DFT results

[DFT (LDA)] (110)-oriented RuCuAl2 surface [P4/mmm], d_slab = 6.4 Å: average nearest-neighbour interatomic distance = 2.528 Å, separation of the film's two opposite outermost atomic planes = 4.337 Å, smallest interatomic separation = 2.489 Å